Computed values

r2SCAN ΔSCF on r2SCAN+rVV10 geometries run on bare, unpassivated (-111) surface of the monoclinic polymorph of HfO2, O atom (bonded to C) of intact adsorbed CO, coverage 0.76 per nm² (remark: not checked against measurements) finished: initial-state contribution to the oxygen 1s chemical shift from oxygen bonded to carbon in CO vapour = 0.90 eV
r2SCAN-D4/SMD//B3LYP-D4 run on the aqueous cleavage of the Si-O bond of SiF3-OSi(NH2)3 (a cluster model of silicon oxynitride) by H3PO4, 3 further explicit waters, etchant at 1 mol/L, associative path (remark: this method missed its lab check) finished: ΔG_TS4 relative to the sum of the isolated reactants (H transfer, T = 25 °C) = -21.4 kJ mol⁻¹, Gibbs free energy of the fourth intermediate (adduct) relative to the separated reactants at 25 °C = -21.4 kJ mol⁻¹, relative free energy ΔG of the Si–O bond-breaking transition state TS5 at 25 °C (separated reactants taken as zero) = -13.7 kJ mol⁻¹, Gibbs free energy of the product complex relative to the separated reactants at 25 °C = -37.6 kJ mol⁻¹
DFT (r2SCAN) run on MoN (space group Pnma), Ge on Mo's site finished: q_Bader(Ge) = 1.34 e, Ge magnetic moment = 0 Bohr magnetons, defect relaxation volume = 1.2 Å3, nearest Ge–N separation = 2.07 Å, nearest Ge–Mo separation = 2.67 Å
RPBE run on Pd at the Σ13 symmetric tilt grain boundary of bcc Mo with boundary plane (431) and tilt axis [-111], one solute atom per 1.01 nm² (remark: the same calculation in r2SCAN missed its lab check) finished: segregation energy at the preferred site with respect to the substitutional position in bulk Mo (negative = exothermic) = -0.76 eV
DFT-PBEsol run on Ir_2 cluster on the bare TiSi2(001) surface of the C54 phase, lowest form found, including any reaction with the surface (remark: the same calculation in r2SCAN+rVV10 missed its lab check; may include a change of the surface itself; it reacts with the surface, and a lower structure may well be missing; the thin slab distorts; the surface is metastable, as it has a lower form) finished: binding energy per atom relative to isolated adatoms (positive = bound) = -0.03 eV
r2SCAN+rVV10 run on In-doped rocksalt ZnO with In on 8.33% of cation sites and charge-compensating cation vacancies on 4.17%, stress-free, one quasi-random Zn42In4O48 cell finished: ECN(In) = 5.9, mean interatomic distance from In to its bonded neighbors = 2.164 Å, ECN(Zn) = 5.8, mean interatomic distance from Zn to its bonded neighbors = 2.122 Å, ECN(O) = 5.6, mean interatomic distance from O to its bonded neighbors = 2.128 Å
HISS run on substitutional C on an O site with added H near the amorphous SiO2/amorphous InGaZnO4 interface, 1.2 Å into the amorphous SiO2 from interface 1 (remark: one site in one model; a metastable level in HSE06; the passivant doesn't stay bonded at the defect; the defect moves or rebonds away from this site; a nearby site is lower; a lower state of another sort isn't counted; includes a wider rearrangement of the stack; an unsure charge correction; the same calculation in HSE06 missed its lab check) finished: +4/+3 trap level above the valence band edge of amorphous InGaZnO4 = 2.60 eV
DD-r2SCAN + one-dimensional multiphonon theory with HSE06 coupling run on gallium antimonide, Cr at the Ga position (Cr_Ga), net spin 3 μB at charge 0 and 4 μB at charge -1 (remark: may be a broken-symmetry spin state; from an extrapolated curve; other routes probably dominate; such values missed their lab check badly, and real capture can be far faster) finished: electron-capture cross section of the 0 charge state at 300 K, direct multiphonon process = 1.9e-24 cm²
LDA on r2SCAN+rVV10 geometries run on isolated slab with 6 metal-atom layers built from bulk P42/nmc HfO2 in the (101) orientation, indexed on a 3.6 × 3.6 × 5.2 Å cell, bare, doped with 2 In for Hf and 1 O vacancy per 45 Å² cell, dopants in the middle layers (remark: not checked against measurements; the doped film is only metastable; includes a rearrangement of a face) finished: E_sol(In) per In, bixbyite In2O3 absorbed, monoclinic HfO2 expelled = 0.633 eV per In, absolute difference in vacuum-level step between the doped and undoped films = 0.23 eV
r2SCAN+rVV10//rev-vdW-DF2 run on surface reaction CCHCHC(O)CCHCHC_ads → CCHCHCCO_ads + CHCHC_ads over Pt(111) (remark: the same calculation in rev-vdW-DF2 missed its lab check) finished: forward activation barrier from the adsorbed reactant = 1.37 eV
ωB97X-D3(BJ) run on gaseous RuH(PH2)(CO)3 finished: dipole moment μ = 0.57 D
r2SCAN with a full core hole run on amorphous In-Ga mixed oxide with a molar In-to-Ga ratio of 2:1, O atom (neighbours In at 2.04 Å (which has 4 O), In at 2.14 Å (6 O), In at 2.22 Å (6 O)), defect-free, quenched sample 6, rearranged to a lower form, 1 eV broadening, energy scale calibrated to ZnO's measured peak (remark: not checked against measurements; a learned potential made the glass) finished: X-ray absorption cross-section σ at O K-edge peak 1 of 3 = 1.03 Mb, oxygen K-edge photoabsorption cross section at peak 2 of 3 = 0.73 Mb, peak absorption cross section σ_peak at the oxygen K edge (3rd peak out of 3) = 0.43 Mb
rev-vdW-DF2 run on Ru(chd)(CO)3 adsorbed on Al-terminated RuAl(100) precovered with 1.9 CH3CH(CH2)CH3 per nm², 1.61 nm² cell, chd: 1,3-cyclohexadiene finished: nearest-neighbour C_ads–Al_surf distance = 2.07 Å, nearest-neighbour O_ads–Al_surf distance = 1.93 Å, length of the longest Ru-C bond within the adsorbed species = 2.26 Å, maximum C-C bond length within the adsorbate = 1.53 Å, length of the longest C-O bond within the adsorbed species = 1.29 Å
harmonic transition-state theory on RPBE//rev-vdW-DF2 run on the reaction RhCl(PF3)2* + Al* → Rh(PF3)2* + AlCl* on Rh(211) precovered with 5.6 Al per nm², 1.78 nm² cell (remark: an adsorbed state may be short-lived; it may split as it lands; may be too fast, as any rise to the separated fragments isn't counted) finished: log₁₀(k1/s⁻¹), forward step, per site with θ = 1 for each adsorbed reactant, T = 200 °C = 12.3, log₁₀(k1/s⁻¹), forward step, per site with θ = 1 for each adsorbed reactant, T = 300 °C = 12.3, log₁₀(k1/s⁻¹), forward step, per site with θ = 1 for each adsorbed reactant, T = 400 °C = 12.4
ωB97M-V/SMD//B3LYP-D4 run on the first transition state in the aqueous cleavage of the Si-O bond of Si(OH)-O at a corner of the cage Si4O6, whose other corners bear H (a cluster model of SiO2) by H3PO4, 3 further explicit waters, etchant at 1 mol/L, associative path; at this point: Si-O forms finished: Wiberg bond index of the Si–O bond to the leaving group = 0.66, central Si atomic charge (IAO) = 1.89 e, IAO atomic charge on the departing O atom = -1.01 e, Wiberg bond order (WBO) of the forming silicon–oxygen bond = 0.19
rev-vdW-DF2 run on the reaction IrH(CO)4* → Ir(CO)4* + H* on Ir(111) precovered with 5.8 CO per nm², 1.03 nm² cell (remark: this method missed its lab check on clean surfaces' barriers; the layer rearranges into a higher form than its reference, and a lower one may exist; only an estimate, as no saddle converged) finished: TS energy vs. gas-phase reactant = -2.18 eV
r2SCAN+rVV10//rev-vdW-DF2 run on the reaction W(cyclo[CCHCHCHCHCH])(C6H6)* → W(C6H6)* + cyclo[CCHCHCHCHCH]* on W(110) (remark: this method puts whole depositions too far uphill; an adsorbate's ring lies on the surface, and has nearly left its metal) finished: reaction energy at infinite separation of the adsorbed species = 0.24 eV
DFT (r2SCAN) run on amorphous Ga-Zn oxide (Ga:Zn = 1:1), O atom (bonded to 2 Ga and 1 Zn; 3.55 Å from the defect) at interstitial H (charge +1; as a hydroxyl; nearest metals Zn at 2.3 Å, Zn at 2.4 Å, Zn at 2.4 Å, Zn at 2.6 Å and Ga at 3.6 Å) (remark: such values missed their lab check; a learned potential made the glass) finished: NQCC C_Q for ¹⁷O = 4.14 MHz, asymmetry parameter η of the electric field gradient tensor = 0.27
G0W0@ωB97X-D3(BJ)//ωB97X-D3(BJ) run on gaseous HI, name: hydrogen iodide finished: EB of occupied level 1 (numbered from the HOMO, degenerate levels grouped) = 10.5 eV, EB of occupied level 2 (numbered from the HOMO, degenerate levels grouped) = 14.3 eV
HISS run on α-alumina, interstitial H next to Zn at the Al position (H_i–Zn_Al), net spin 1 μB at charge +1 and 0 μB at charge 0 (remark: the carrier changes its orbital on the way; such barriers missed their lab check, and real ones can be far lower) finished: hole capture barrier from Marcus theory (initial charge state 0) = 0.03 eV
ωB97X-D3(BJ) run on gaseous TeMe(OtBu)⁻, doublet, anion of: (tert-butoxo)(methyl)tellurium finished: r(Te-C) (center to ligand) = 2.133 Å, interatomic distance d(Te-O) = 2.467 Å, carbon–tellurium–oxygen angle = 78 deg
optB88-vdW//rev-vdW-DF2 run on reaction Ru(tmm)(CO)3* → Ru(CH2C(CH)CH2)(CO)3* + H* on Ru(10-15) precovered with 8.9 O per nm², 1.69 nm² cell, tmm: trimethylenemethane (remark: the same calculation in rev-vdW-DF2 missed its lab check on clean surfaces' barriers; the layer rearranges into a higher form than its reference, and a lower one may exist; an adsorbed state may be short-lived; the layer has a lower arrangement that the search missed; the search may have missed a lower arrangement of the layer; the barrier may be too low, as DFT didn't follow the whole path) finished: forward activation barrier from the adsorbed reactant = 1.38 eV
rev-vdW-DF2 run on adsorbed CH3NC(CH2)NCH2 splitting into adsorbed CH3NC(CH2)N and CH2 on θ-CuAl2(101) (Al/Cu-terminated) (remark: this method missed its lab check) finished: forward activation barrier from the adsorbed reactant = 1.30 eV
HISS + one-dimensional multiphonon theory with HSE06 coupling run on gallium nitride, Sc at the Ga position next to F at the N position (Sc_Ga–F_N), net spin 0 μB at charge +2 and 1 μB at charge +1 (remark: one charge is never the lowest (negative U); one vibration describes it poorly; such values missed their lab check badly, and real capture can be far faster) finished: σp(T = 300 K) for direct multiphonon capture of a hole at a defect of charge +1 = 6.5e-24 cm²